crystal; system; functional; remark; vacuum potential energy step change from the unmodified surface, relative to the deep-slab potential [eV]
Cl-terminated Si(111) (one Cl per top Si atom) with 0.9 Cl per nm² replaced by F; 1.15 nm² cell; r2SCAN+rVV10; this method missed its lab check on level shifts; 0.07
H-covered AlN(10-10) at a coverage of 13.0 H atoms/nm², starting from the clean surface; 0.93 nm² cell; rev-vdW-DF2//r2SCAN+rVV10; -; 0.99
initially bare anatase TiO2(101), after replacing 2.6 O per nm² by 2 F each; 1.16 nm² cell; rev-vdW-DF2//r2SCAN+rVV10; -; 0.98
F-exchanged α-cristobalite SiO₂(101) (initially 4.9 single silanols per nm², 2.5 OH per nm² replaced by F); 1.63 nm² cell; rev-vdW-DF2//r2SCAN+rVV10; -; 0.39
single layer of MoS₂ in which 5.7 S per nm² have been exchanged for O; 1.40 nm² cell; HSE06//r2SCAN+rVV10; -; 0.72
initially bare amorphous Al2O3, after adsorbing 14.4 HF per nm²; 1.11 nm² cell; r2SCAN+rVV10; "a rebuilt layer, which a real surface needn't reach; one patch of a glass that a learned potential made; the slab may be too thin"; -0.07
rearranged bare (0001) surface of β-Si₃N₄ after fluorine replaces 2.7 nitrogen atoms per square nanometer in a ratio of 3 F to one N; 1.50 nm² cell; HSE06//r2SCAN+rVV10; "a rebuilt layer, which a real surface needn't reach; this coverage is unstable against its neighbours, or a lower structure was missed"; 0.93
formerly bare GaN(10-10) after exchanging 1.0 N per nm² for Cl at 3 Cl per N; 0.99 nm² cell; r2SCAN+rVV10; -; 1.19
fluorine-terminated wurtzite ZnO(0001) with 5.6 F/nm² in bridging sites, after HF adsorption at 5.5 molecules/nm²; 1.08 nm² cell; RPBE//r2SCAN+rVV10; "a rebuilt layer, which a real surface needn't reach; the polar slab has an unscreened field"; -0.98
reconstructed clean β-Ga₂O₃(010) surface after adsorption of 7.3 H/nm²; 1.37 nm² cell; rev-vdW-DF2//r2SCAN+rVV10; a rebuilt layer, which a real surface needn't reach; -1.58
F-covered InP(110) at a coverage of 20.4 F atoms/nm², starting from the clean surface; 1.47 nm² cell; rev-vdW-DF2//r2SCAN+rVV10; "a rebuilt layer, which a real surface needn't reach; r2SCAN+rVV10 missed its lab check on level shifts"; 0.42
reconstructed fluorinated monoclinic HfO₂(-111) surface bearing F, after replacement of 4.6 O atoms per nm² with 2 F each; 1.31 nm² cell; rev-vdW-DF2//r2SCAN+rVV10; a rebuilt layer, which a real surface needn't reach; -0.30
initially unpassivated, dimerized germanium (100) in the buckled p(2×2) structure, after adsorbing 3.1 nitrogen atoms per nm²; 1.28 nm² cell; rev-vdW-DF2//r2SCAN+rVV10; "a rebuilt layer, which a real surface needn't reach; r2SCAN+rVV10 missed its lab check on level shifts"; -0.03
hydroxylated bixbyite In2O3(111), with 3.4 bridging OH per nm², after adsorbing 2.3 HF per nm²; 1.78 nm² cell; rev-vdW-DF2//r2SCAN+rVV10; a rebuilt layer, which a real surface needn't reach; 1.10
initially bare amorphous InGaZnO4, after adsorbing 3.4 HBr per nm²; 1.16 nm² cell; r2SCAN+rVV10; "a rebuilt layer, which a real surface needn't reach; one patch of a glass that a learned potential made"; -0.38
initially bare m-ZrO₂(-111) after adsorption of 1.5 HCl/nm²; 1.33 nm² cell; HSE06//r2SCAN+rVV10; -; 0.14
diamond (100) surface, initially bare with (2×1) symmetric dimers, with 1.0 × 10¹⁴ O atoms/cm² adsorbed; 1.01 nm² cell; rev-vdW-DF2//r2SCAN+rVV10; "r2SCAN+rVV10 missed its lab check on level shifts; r2SCAN+rVV10's magnetism here may be an artefact"; 0.11
restructured hydroxylated hexagonal La₂O₃(0001) carrying OH, following ligand exchange of 2.5 OH nm⁻² for F; 1.20 nm² cell; r2SCAN+rVV10; -; -0.09
initially bare Si0.5Ge0.5(100), with buckled dimers (p(2×2)), after adsorbing 13.1 Br per nm²; 1.23 nm² cell; RPBE//r2SCAN+rVV10; "a rebuilt layer, which a real surface needn't reach; one random arrangement of the alloy; r2SCAN+rVV10 missed its lab check on level shifts"; 0.78